Q: What does r2SCAN with semicore states give for a Ga atom (bonded to 4 O at 1.83 to 1.86 Å) (the higher in coupling of 2 such) in InGaZnO4 quenched into the amorphous state at 3 K ps⁻¹ (sample 7, generated by quenching, no defect introduced) (remark: such values missed their lab check; a learned potential made the glass)?
A: The C_Q(⁷¹Ga) is 14.2 MHz.

Q: What does r2SCAN+rVV10//rev-vdW-DF2 give for C6H6* → cyclo[CCHCHCHCHCH]* + H* on the Ru(0001) surface (remark: the same calculation in rev-vdW-DF2 missed its lab check)?
A: The activation energy from the adsorbed reactant is 0.86 eV and the transition-state energy relative to the gas-phase reactant is -1.97 eV.

Task: estimate the DD-PBE0 on HSE06 geometries result for La on Hf's site in monoclinic HfO2 (P21/c) (charge 0, spin 1/2, about C1 symmetry, nucleus: O with 2 Hf at 2.04 to 2.10 Å, 1 O at 2.10 Å and 1 La at 2.36 Å, with the most spin).
Answer: ¹⁷O Fermi contact term -52.7 MHz, ¹⁷O anisotropic hfi parameter (A∥ − a)/2 -80.2 MHz, nuclear quadrupole coupling constant of ¹⁷O -8.07 MHz and site spin magnetisation (Voronoi-cell integration) 0.483 electrons

Task: estimate the transition-state theory on HSE06-D3(BJ)//r2SCAN+rVV10 result for the reaction Si2H6 → SiH2(SiH3)* + H* on clean p(2×2)-reconstructed Si(100) surface with asymmetric dimers (supercell area 1.18 nm², p_gas = 10 Pa) (remark: r2SCAN+rVV10 missed its lab check on sticking probabilities; a lower path may exist).
Answer: Arrhenius parameter E_a for the rate constant from the adsorbed state at 250 °C 0.16 eV, decadic logarithm of the rate coefficient in s⁻¹ for reaction out of the adsorbed state at 250 °C 9.8, log10 of the reverse rate constant in s⁻¹ at 250 °C -3.7 and log10 of the site-normalised forward rate (s⁻¹) at 250 °C, reverse step neglected 4.4